(101)-oriented α-cristobalite SiO2 with a single-silanol surface concentration of 4.9 × 10¹⁴ cm⁻², C atom (in a molecule with no bond to the surface; bonded to 3 C and Ru; one of 3 alike) of intact adsorbed (2,4-dimethylpentadienyl)(ethylcyclopentadienyl)ruthenium, areal coverage of 0.61 per square nanometer; r2SCAN ΔSCF on r2SCAN+rVV10 geometries (remark: not checked against measurements); core-level C 1s binding-energy shift (relative to C bonded to 3 C and Ru in gaseous Ru(EtCp)(dmpd), 1.43, 1.43, 1.50 and 2.15 Å from its heavy neighbours) 0.22 eV; initial-state part of the C 1s shift (relative to C bonded to 3 C and Ru in gaseous Ru(EtCp)(dmpd), 1.43, 1.43, 1.50 and 2.15 Å from its heavy neighbours) 0.80 eV; final-state (screening) part of the C 1s shift (relative to C bonded to 3 C and Ru in gaseous Ru(EtCp)(dmpd), 1.43, 1.43, 1.50 and 2.15 Å from its heavy neighbours) -0.58 eV